amorphous In-Sn-O (In:Sn = 1:1) was studied in DFT-r2SCAN (remark: a learned potential made the glass; not checked against measurements), where its mean electron effective mass, me* equals 0.204 m_0, its high-frequency relative permittivity (ε∞) equals 4.38 and its density equals 6.70 g/cm³. the gas-phase dissociative ionization e⁻ + HfCp(OMe)2 → HfCp(OMe)⁺ + OCH3 + 2 e⁻ was studied in ωB97M-V//ωB97X-D3(BJ) (remark: not checked against measurements), where its thermodynamic threshold (T = 0 K) equals 10.87 eV. Interstitial Mn in β-Ga2O3 in C2/m was studied in DFT-r2SCAN, where its Q_Bader(Mn), q = +4 equals 2.02 e, its Q_Bader(Mn), q = +2 equals 1.42 e and its Q_Bader(Mn), q = +1 equals 1.21 e. a P4mm PbZr0.5Ti0.5O3(001) ferroelectric capacitor with IrO2-terminated SrIrO3(001) top and bottom electrodes in short circuit (17 cation planes thick, ending in PbO, ordered alloy, cubic perovskite SrIrO3 strained to fit the film, abrupt single-domain model, at the interface that the polarization points away from) was studied in r2SCAN+rVV10 (remark: not checked against measurements), where its interfacial separation (outermost film cations to first electrode plane) equals 2.42 Å, its buckling Δz of the first electrode plane equals 0.21 Å, its QTAIM charge per unit area on the closer half of the electrode equals -0.09 e/nm², its avg. Bader charge, outermost film O equals -1.06 e and its maximum vertical offset Δz of the film's O from its outermost cations (positive toward the electrode) equals 0.40 Å. splitting of RhCl(PF3)2* into RhCl(PF3)* and PF3* on the (111) face of rhodium with preadsorbed hydrogen at 5.1 × 10¹⁴ cm⁻² (surface cell area 1.57 nm²) was studied in RPBE//rev-vdW-DF2, where its Ea,app (from the gas-phase reactant) equals -1.08 eV and its transition-state destabilisation relative to the clean surface, both energies referenced to the gas (positive = less stable) equals 0.32 eV. When NiSi (Pnma) is measured, the work function is 4.82 eV. Within optB88-vdW//rev-vdW-DF2, the (001) nickel monosilicide surface in Pnma (outer planes as cut: Ni/Ni/Si/Si at depths of 0.0/0.7/1.3/2.2 Å, axes: 5.2 × 3.4 × 5.6 Å) (remark: not checked against measurements) is found to have a vacuum work function of 4.49 eV. Within rev-vdW-DF2, CH3C adsorbed on Ni-terminated δ-Ni2Si(100) (axes b < a < c) (surface cell area 1.05 nm²) (remark: the surface itself rearranges; lies above a mixture of thinner and denser layers in rev-vdW-DF2) is found to have a surface work function at 5.7 adsorbates/nm² of 3.69 eV and a q_Bader per adsorbate (average, 5.7 nm⁻²) of -0.93 e. Within LAK on r2SCAN geometries, a Ga atom (bonded to 5 O at 1.87 to 1.99 Å) in amorphous In-Ga-Zn oxide (In:Ga:Zn = 4:2:3) (defect-free, quenched sample 6) (remark: such values missed their lab check; a learned potential made the glass) is found to have a ⁷¹Ga NMR quadrupolar coupling parameter C_Q of 14.3 MHz. Within PBEsol on r2SCAN geometries, an extra zinc atom in fluorosilicate glass (SiOF) with F content of 7% (charge +1, Fermi level at the gap centre, ⟨lowest-energy site⟩ averaged over the simulation cells) (remark: not checked against measurements; the glass is a bond-switching model) is found to have a dissolution energy relative to bulk Zn of 2.41 eV and a solution energy with a gas-phase Zn atom as reference of 0.82 eV. Within HSE06-D3(BJ)//r2SCAN+rVV10, the reaction SiH3* → SiH2* + H* (decomposition of an adsorbed fragment; the group's H moves to a surface Si atom that is three or more bonds from its site, and its Si atom bonds to a surface Ge atom that is bonded to its site) at the two atoms of one dimer (Si-SiH3 and Ge-H) on otherwise clean Si(001)-(2×1) surface (2.36 nm² surface cell) (remark: not checked against measurements; a bare dimer is flat rather than buckled in some state; its electronic state is in doubt) is found to have an E_rxn of 0.08 eV and an energy of reaction to the product, lowest-energy site found of -0.83 eV. the EI fragmentation CF3CHFCHF2 + e⁻ → [CHF2]⁺ + CF3CHF + 2e⁻ (gas phase) (parent molecule: 1,1,1,2,3,3-hexafluoropropane) was studied in B2GP-PLYP-D3(BJ)//ωB97X-D3(BJ) (remark: this method's mean absolute error is over its lab check's limit), where its thermodynamic threshold (T = 0 K) equals 12.49 eV. the Σ59 (7-13)[11-2] symmetric tilt grain boundary in bcc W was studied in DFT-r2SCAN, where its nearest-neighbor W-W distance equals 2.45 Å. the P21/c monoclinic phase of Hf0.5Zr0.5O2 with Fe dopants at 12.5% of cation sites and charge-neutralizing O vacancies at 3.12% of sites (unstressed, disorder represented by a single Hf14Zr14Fe4O62 quasirandom cell) was studied in r2SCAN+rVV10 (remark: not checked against measurements), where its average high-frequency dielectric constant ε∞ equals 4.86. Within B2GP-PLYP-D3(BJ)//ωB97X-D3(BJ), the gas-phase ion-pair formation e⁻ + nacnac → CH3NC(CH3)CHCCH3⁻ + NMe⁺ (rearranged) + e⁻ (parent molecule: the neutral radical of the N,N'-dimethyl-2,4-pentanediiminato ligand) (remark: not checked against measurements; spin-contaminated) is found to have a thermodynamic threshold (T = 0 K) of 10.38 eV. gaseous ReOCl2⁻ (anion of: dichlorooxorhenium) was studied in ωB97M-V//ωB97X-D3(BJ), where its ground-state multiplicity equals 1. Within rev-vdW-DF2, CH2OH* → HCHO* + H* on Al/Sc-terminated Al3Sc(111) is found to have a d(O–H) at the transition state for the bond being cleaved of 1.37 Å, a magnitude of the imaginary frequency at the transition state in the rigid-slab approximation of 1289 1/cm, a net charge on the adsorbate at the saddle point (Bader partitioning) of -1.35 e and a ΔE_ZPE‡ for the forward reaction of -0.18 eV. the gas-phase ion-pair formation e⁻ + MoO(acac)2 → MoO(acac)⁺ + acac⁻ + e⁻ (acac: acetylacetonato) was studied in r2SCAN-D4//ωB97X-D3(BJ) (remark: not checked against measurements), where its thermodynamic threshold (T = 0 K) equals 7.84 eV. The removal of one surface atom as TiF4(g) on TiN(111), with a full layer of O in the places of the next N, after adsorbing 6.5 F per nm² (0.93 nm² cell) was studied in RPBE//r2SCAN+rVV10 (remark: not checked against measurements; a rebuilt layer, which a real surface needn't reach; an upper bound), where its removal energy at the easiest site found, with any ligands taken from the surface equals -0.35 eV. the gas-phase ligand exchange Ru(C2H5)Cp(CO)2 + SiH3N(CH3)2 → Ru(N(CH3)2)Cp(CO)2 + SiH3CH2CH3 was studied in transition-state theory with Eckart tunneling on ωB97M-V//ωB97X-D3(BJ) (remark: not checked against measurements; part of the path wasn't followed, so the barrier may be higher), where its common logarithm of the high-pressure limiting rate coefficient in cm³ molecule⁻¹ s⁻¹ at 100 °C equals -52.0, its common logarithm of the high-pressure limiting rate coefficient in cm³ molecule⁻¹ s⁻¹ at 200 °C equals -44.5, its common logarithm of the high-pressure limiting rate coefficient in cm³ molecule⁻¹ s⁻¹ at 300 °C equals -39.6 and its common logarithm of the high-pressure limiting rate coefficient in cm³ molecule⁻¹ s⁻¹ at 400 °C equals -36.1. Within DFT-r2SCAN, niobium trialuminide in I4/mmm (D0₂₂ phase) (remark: not checked against measurements) is found to have a Schottky disorder energy per formula unit, well-separated vacancies of 8.11 eV, an antisite pair formation energy (non-interacting defects) of 4.76 eV, an E_f(V_Al + Al_i) at infinite separation of 5.84 eV and an E_f(V_Nb + Nb_i) at infinite separation of 9.18 eV. Within DFT-r2SCAN, a Si substitutional on B paired with a N vacancy defect in zinc-blende boron nitride (net charge -2 e) (remark: such values missed their lab check) is found to have a N 1s binding-energy shift from the defect-free crystal in the initial-state approximation (average of 3 atoms 2.0 Å from the defect center) of -2.21 eV and a N 1s binding-energy shift from the defect-free crystal in the initial-state approximation (average of 5 atoms 2.7 Å from the defect center) of -1.52 eV. An In atom (neighbours O at 2.15, 2.16, 2.22, 2.33, 2.38 and 2.63 Å; H at 1.82 Å; nearest metal Ga at 3.12 Å; 1.82 Å from the defect) at an O vacancy holding one H (charge +1; as H on metal; the missing O was bonded to 2 In and 1 Ga; nearest metals In at 2.0 Å, In at 2.1 Å, Ga at 2.8 Å, In at 3.1 Å and Ga at 3.2 Å) in amorphous In-Ga oxide (In:Ga = 2:1) was studied in LAK on r2SCAN geometries (remark: such values missed their lab check, which had only other elements; a learned potential made the glass; includes a lasting rearrangement of the glass), where its ¹¹⁵In quadrupole coupling C_Q (eQV_zz/h) equals -253 MHz and its asymmetry parameter of the nuclear quadrupole interaction equals 0.68. HfO2/Si(001) interface with a nearby oxygen vacancy (interface no. 2, lower (001) face of Si/amorphous HfO2, 2.6 Å from the interface into the HfO2, site coordinated by 3 Hf) was studied in DFT-HSE06 (remark: one site in one model; this method missed its lab check), where its isotropic 177Hf hyperfine parameter at the most spin-polarized atom in charge state +1 equals 168.6 MHz. An O atom (bonded to 4 In; 2.84 Å from the defect) at interstitial H (charge -1; as H on metal; nearest metals In at 2.0 Å, In at 2.0 Å, In at 2.8 Å, In at 2.9 Å and In at 3.0 Å) in amorphous oxide with a metal composition of In:Ga:Zn = 3:1:1 was studied in HSE06 on r2SCAN geometries (remark: such values missed their lab check; a learned potential made the glass; usually not the lowest form at this charge; includes a lasting rearrangement of the glass), where its ¹⁷O quadrupolar coupling constant C_Q equals 2.44 MHz.